Calculated properties

With TASK on r²SCAN+rVV10 geometries, we obtain for a capacitor stack at 0 V (film: wurtzite Al0.86Sc0.14N (0001), both electrodes: Ru (0001)) (single-domain film 8 cation planes thick, atomically sharp interfaces, less abundant cation ordered in zigzag chains, hexagonal close-packed ruthenium strained to match the film) (remark: not checked against measurements) an out-of-plane electric field in the film (negative if it opposes the polarization) of 2.0 MV/cm.
Calculations on a substitutional H on an O site in amorphous indium gallium oxide (In/Ga = 1/5) (charge +1, H coordinated by 2 Ga (1.69 Å, 1.88 Å), nearest-neighbour O of H at 2.39 Å) with r²SCAN (remark: a learned potential made the glass; this method's wavenumbers just missed their lab check) yield a highest harmonic wavenumber of H of 1533 cm-1 and a Bader charge of H of -0.50 e.
With r²SCAN+rVV10, we obtain for a surface Ru atom (bonded to 9 Ru, and to N of the adsorbate; level with the adsorbate-free surface's top heavy atom; one of 2 alike) beside the adsorbed product of the step SiMe3* → SiMe2* + Me* (earlier: SiMe3(NMe2) dissociates at its bond to NMe2) on clean Ru(0001) (areal coverage of 0.99 per square nanometer) (remark: the product may have lower forms) a shortest bond length Ru-Ru of 2.58 Å, a longest bond length Ru-Ru of 2.76 Å and a bond length Ru-N (to the adsorbate) of 2.12 Å.
Calculations on the Co(tmeda)Cl2/Si2Cl6/H2 thermal ALD process for CoSi on Co/Si-terminated CoSi(100) (doses: 10 Pa for 2 s then 100 Pa for 10 s then 100 Pa for 10 s, with 5 s purges, tmeda: tetramethylethylenediamine) with a mean-field microkinetic model on r²SCAN+rVV10//rev-vdW-DF2 (worse than guessing on published processes) (remark: this model missed its lab check; growth from the precursor alone may be false; the precursor already loosens a ligand as it lands; the model has no sink for the precursor's carbon, so any that stays limits growth; no sign that the precursor is stable; some by-products' volatility is assumed; the slab's lower magnetic state isn't used; a dose's limit may be the assumed depth at some temperatures) yield a highest temperature of the ALD window (scanned from 50 to 400 °C) of 400 °C.
With PBE0-D3(BJ)//ωB97X-D3(BJ), we obtain for the pre-reaction complex of the gas-phase oxidative addition Mo(CO)5 + SiH2Cl2 → Mo(SiH2Cl)Cl(CO)5 (calculated as a singlet) (remark: not checked against measurements) an enthalpy at 298 K relative to the separated reactants of -81.6 kJ/mol.
With a collision-limit estimate on PBE0-D3(BJ), we obtain for the gas-phase reaction MoO2Cl2(OH2) → MoO2Cl2 + H2O (remark: not checked against measurements; at the collision or kT/h limit) a log10 of an upper bound on the high-pressure rate constant in s⁻¹ (200 °C) of 13.0.
Calculations on the splitting of an adsorbed H2O2 molecule into 2 OH adspecies on Ni(111) with rev-vdW-DF2 (remark: this method missed its lab check; the saddle is mainly another motion than the bond's breaking) yield an activation barrier from the adsorbed reactant of 0.05 eV and an energy of the transition state relative to the gas-phase reactant of -0.51 eV.
Calculations on the gas-phase ion-pair formation e⁻ + SiF3(OtBu) → SiF2(OtBu)⁺ + F⁻ + e⁻ with PBE0-D3(BJ)//ωB97X-D3(BJ) (remark: not checked against measurements) yield a thermochemical threshold energy at 0 K of 11.08 eV.
Calculations on a Zn atom (bonded to 4 O; 3.74 Å from the defect) at an O vacancy (charge 0; the missing O was bonded to 2 In and 1 Zn; nearest metals In at 1.3 Å, In at 2.2 Å, Zn at 2.8 Å, Ga at 3.2 Å and In at 3.5 Å) in non-crystalline In–Ga–Zn oxide with [In]:[Ga]:[Zn] = 3:1:1 with HSE06 on r²SCAN geometries (remark: such values missed their lab check; a learned potential made the glass; includes a lasting rearrangement of the glass) yield a quadrupole coupling C_Q of ⁶⁷Zn of 27.4 MHz.
Calculations on an O atom (of a hydroxyl; neighbours Zn at 1.94 Å (which has 4 O), Zn at 2.14 Å (5 O), Zn at 2.16 Å (4 O); H at 0.967 Å; 0.97 Å from the defect) at interstitial H (charge +1; as a hydroxyl; nearest metals Zn at 2.5 Å, Zn at 2.6 Å, Zn at 2.6 Å, Zn at 2.9 Å and Zn at 3.0 Å) in amorphous In-Ga-Zn oxide (In:Ga:Zn = 1:1:2) with r²SCAN ΔSCF (remark: a learned potential made the glass; includes a lasting rearrangement of the glass; without the cell's charged background, about 0.2 eV higher per unit of positive charge) yield a core-level O 1s binding-energy shift (relative to its element's mean in the defect-free film) of 2.03 eV.
Calculations on the removal of one chlorine atom from an isolated InCl2(NH2) molecule to leave InCl(NH2) with ωB97M-V//ωB97X-D3(BJ) (remark: not checked against measurements) yield a bond dissociation energy at 0 K of 3.88 eV.
Calculations on a C dangling bond (backed by three Si, a C adatom over a second-layer C) with added H near the interface of SiO2 on the polar faces of 4H-SiC (model 2) (0.4 Å into a-SiO2 from interface 1, SiO2/4H-SiC(0001) (Si face)) with TASK (remark: one site in one model; a lower structure may be missing; the defect moves or rebonds away from this site; the same calculation in HSE06 missed its lab check) yield a transition level above valence band of 4H-SiC (+2/0) of 0.34 eV.
Calculations on the removal of one surface atom as Ni(g) on NiAl (110) surface, bare before adsorption, with 4.3 × 10¹⁴ Cl atoms/cm² adsorbed (lateral cell area of 0.92 nm²) with r²SCAN+rVV10 (remark: not checked against measurements; an upper bound) yield a removal energy (at the easiest site found, with any ligands taken from the surface) of 4.81 eV.
With optB88-vdW//rev-vdW-DF2, we obtain for an adlayer of SiH3 on Si-terminated Mo5Si3(110) (1.01 nm² cell) (remark: not checked against measurements) a mean formation energy per adsorbate (1.0 per nm², against SiH4(g) and H2(g)) of -1.25 eV, a mean formation energy per adsorbate (2.0 per nm², against SiH4(g) and H2(g)) of -1.21 eV, a mean formation energy per adsorbate (3.0 per nm², against SiH4(g) and H2(g)) of -1.16 eV, a mean formation energy per adsorbate (5.0 per nm², against SiH4(g) and H2(g)) of -0.93 eV, a mean formation energy per adsorbate (6.0 per nm², against SiH4(g) and H2(g)) of -0.87 eV and a mean formation energy per adsorbate (7.0 per nm², against SiH4(g) and H2(g)) of -0.73 eV.
Calculations on an in-layer tungsten interstitial in freestanding single-layer 2H-WS2 biaxially stretched by 2% with r²SCAN+rVV10 yield a most stable charge with Fermi level in mid gap of 0.00 e.
With ωB97X-D3(BJ), we obtain for gaseous Al(OAc)2⁺ (singlet, cation of: bis(acetato)aluminium) a Hirshfeld charge on the Al atom of 0.84 e and a Hirshfeld charge on each acetato ligand of 0.08 e.